At the DFT (r2SCAN) level, Bi3Mo4N12Y (C2) shows an onset of strong absorption (10 per μm) of 2.082 eV, a reflectance at 589 nm of 35.55 %, a refractive index at 589 nm of 3.886, an extinction coefficient at 589 nm of 0.494, a refractive index at 193 nm of 2.073 and an extinction coefficient at 193 nm of 2.087.